Compound & Case & Theory & Remark & Result \\
\hline
decomposition of H2O* into OH* and H* over Si/Ti-terminated TiSi2(131) in the C54 phase (lattice constants ordered a < b < c) & - & r²SCAN+rVV10//rev-vdW-DF2 & not checked against measurements & reaction energy with each species adsorbed separately -0.56 eV \\
Ru(0001) whose terrace holds 1.0 F atoms per nm² & etch step *RuO2 + *F → RuO2F(g) (the Ru is an adatom, and takes F from the terrace), 1.01 nm² cell & rev-vdW-DF2//r²SCAN+rVV10 & not checked against measurements & reaction energy with the products still adsorbed -0.28 eV \\
surface reaction CH2CH(a) → CH2(a) + CH(a) over Si-terminated IrSi(011) (axes b < a < c) & - & r²SCAN+rVV10//rev-vdW-DF2 & not checked against measurements & reaction energy with each species adsorbed separately 0.84 eV \\
elementary step CHC(O)CC(C)O* + O* → CC(O)CC(C)O* + OH* on Mo(321) & - & RPBE//rev-vdW-DF2 & not checked against measurements & reaction energy with each species adsorbed separately 0.70 eV \\
step in which adsorbed AlH(CH3)2 and adsorbed TiBr4 react to give adsorbed AlH(CH3)2Br and adsorbed TiBr3 on Al-terminated Al3Ti(110) & - & RPBE//rev-vdW-DF2 & this method puts whole depositions too far uphill; the program warned about an electronic state & reaction energy with each species adsorbed separately 0.14 eV \\
SrTiO3 (amorphous) & reaction Ti-O + H2O → Ti-OH + H-O of one molecule with one Ti-O bond, at one 1.87 Å bond picked as typical, with the attacked Ti bonded to 4 O, and the leaving O to 2 Ti and 2 Sr at angles of 89°, 91° and 136° to the bond & PBE0-D3(BJ) on r²SCAN+rVV10 geometries & the same calculation in r2SCAN+rVV10 missed its lab check on reaction energies; a learned potential made the glass; other bonds change too; the search is unsure in glasses with a metal & ΔE_rxn (vs. free molecule + empty glass, negative = favourable) -0.25 eV \\
bare W(110) & reaction HfCp(OMe)3 → Hf(OMe)3* + C5H5* (HfCp(OMe)3 = (cyclopentadienyl)trimethoxohafnium), 1.13 nm² cell & optB88-vdW//r²SCAN+rVV10 & not checked against measurements & reaction energy from the separated reactants to the adsorbed products, with the surface annealed -3.40 eV \\
AlN(0001) with θ(NH2) = 0.75 and θ(NH3) = 0.25 per top-layer Al atom & reaction N-H* + MoO2Cl2 → N-MoO2Cl* + HCl, 1.00 nm² cell & rev-vdW-DF2//r²SCAN+rVV10 & not checked against measurements; other bonds change too; the adsorbed by-product has given its proton to another atom; the polar slab has an unscreened field & reaction energy from the separated reactants to the adsorbed products -1.02 eV; product desorption energy 0.84 eV \\
loss of one H atom from adsorbed CH3CH2CH3 to the Al/Ni-terminated NiAl(110) surface, leaving CH3CH2CH2* and H* & - & rev-vdW-DF2 & not checked against measurements & reaction energy with each species adsorbed separately 0.70 eV \\
the reaction CH3C(CH)O* → CH3C(C)O* + H* on Si-terminated MnP-type RhSi(011) (axes b < a < c) & - & r²SCAN+rVV10//rev-vdW-DF2 & not checked against measurements & reaction energy with each species adsorbed separately 0.82 eV \\
a-HfO2 (6.7 OH/nm²) & reaction [C4H9O3P]H* + MoO2Cl2 → [C4H9O3P]MoO2Cl* + HCl at a full inhibitor layer of butylphosphonic acid (bound by BuPO3H2 + OH* → PC4H10O3* + H2O; 3.3 per nm²), 1.19 nm² cell & r²SCAN+rVV10 & not checked against measurements; one patch of a glass that a learned potential made & reaction energy from the separated reactants to the adsorbed products -0.32 eV \\
decomposition of adsorbed NH3 to adsorbed NH2 and adsorbed H on the nitrogen-terminated (10-11) face of ε-TaN & - & RPBE//rev-vdW-DF2 & not checked against measurements & reaction energy with each species adsorbed separately -1.04 eV \\